{"formula": "germanium telluride", "sg": "R3m", "case": "polar rhombohedral structure, in tension along [0001], other stresses relaxed", "xc": "DFT (r2SCAN)", "strain energy at 8.8% tensile strain [meV per atom]": 11.2, "strain energy at 10% tensile strain [meV per atom]": 13.7, "strain energy at 11% tensile strain [meV per atom]": 15.7, "strain energy at 12.5% tensile strain [meV per atom]": 18.8, "strain energy at 15% tensile strain [meV per atom]": 23.8}
{"formula": "silicon nitride", "sg": "P6_3/m", "case": "β-Si3N4 type, under purely uniaxial compressive stress along [2-1-10]", "xc": "DFT (r2SCAN)", "remark": "the structure may change to another form before the highest stress", "strain energy at 16% compressive strain [meV per atom]": 256.3, "strain energy at 16.2% compressive strain [meV per atom]": 263.2, "strain energy at 16.5% compressive strain [meV per atom]": 270.7, "strain energy at 17% compressive strain [meV per atom]": 286.1, "strain energy at 17.5% compressive strain [meV per atom]": 301.7, "strain energy at 18% compressive strain [meV per atom]": 317.8}
{"formula": "lithium tantalate", "sg": "R3c", "case": "structure type LiNbO3, uniaxial strain ⊥ (0001), laterally clamped", "xc": "DFT (r2SCAN)", "remark": "past the first instability in r2SCAN", "strain energy at 18.8% tensile strain [meV per atom]": 239.6, "strain energy at 19.1% tensile strain [meV per atom]": 247.0, "strain energy at 19.5% tensile strain [meV per atom]": 254.2, "strain energy at 21% tensile strain [meV per atom]": 283.1}
{"formula": "aluminum nitride", "sg": "P6_3mc", "case": "ordered Mn-for-Al substitution (1 per 8 Al sites), B4 parent lattice, cell formula Al7MnN8, cell symmetry P3m1, total charge 0, shear plane (10-10), shear direction [-12-10], all other stresses zero", "xc": "DFT (r2SCAN)", "elastic strain energy per atom at a shear strain of 1.4% [meV per atom]": 0.5, "elastic strain energy per atom at a shear strain of 3.5% [meV per atom]": 3.2, "elastic strain energy per atom at a shear strain of 7% [meV per atom]": 13.8, "elastic strain energy per atom at a shear strain of 10.5% [meV per atom]": 32.2, "elastic strain energy per atom at a shear strain of 14% [meV per atom]": 57.6, "elastic strain energy per atom at a shear strain of 17.5% [meV per atom]": 88.3}
{"formula": "scandium trialuminide", "sg": "Pm-3m", "case": "L12 structure, in shear on (111) along [1-10], other stresses relaxed", "xc": "DFT (r2SCAN)", "elastic strain energy per atom at a shear strain of 1.4% [meV per atom]": 0.9, "elastic strain energy per atom at a shear strain of 3.5% [meV per atom]": 5.4, "elastic strain energy per atom at a shear strain of 7% [meV per atom]": 20.8, "elastic strain energy per atom at a shear strain of 10.5% [meV per atom]": 43.7, "elastic strain energy per atom at a shear strain of 14% [meV per atom]": 70.4, "elastic strain energy per atom at a shear strain of 17.5% [meV per atom]": 99.7}
{"formula": "silicon", "sg": "Fd-3m", "case": "ordered Bi-for-Si substitution (1 per 16 Si sites), cell formula Si15Bi, SG F-43m, charge 0, tensile axis [111], other σij = 0", "xc": "DFT (r2SCAN)", "strain energy at 1% tensile strain [meV per atom]": 0.9, "strain energy at 2.5% tensile strain [meV per atom]": 5.4, "strain energy at 5% tensile strain [meV per atom]": 22.0, "strain energy at 7.5% tensile strain [meV per atom]": 49.7, "strain energy at 10% tensile strain [meV per atom]": 87.3, "strain energy at 12.5% tensile strain [meV per atom]": 132.1}
{"formula": "tantalum", "sg": "Im-3m", "case": "under [100] uniaxial tensile stress", "xc": "DFT (r2SCAN)", "strain energy at 1% tensile strain [meV per atom]": 0.8, "strain energy at 2.5% tensile strain [meV per atom]": 4.7, "strain energy at 5% tensile strain [meV per atom]": 18.8, "strain energy at 7.5% tensile strain [meV per atom]": 40.4, "strain energy at 10% tensile strain [meV per atom]": 67.1, "strain energy at 12.5% tensile strain [meV per atom]": 98.1}
{"formula": "iridium", "sg": "Fm-3m", "case": "shear plane (110), shear direction [1-10], remaining stresses zero", "xc": "DFT (r2SCAN)", "remark": "past the first instability in r2SCAN", "elastic strain energy per atom at a shear strain of 31.5% [meV per atom]": 655.4}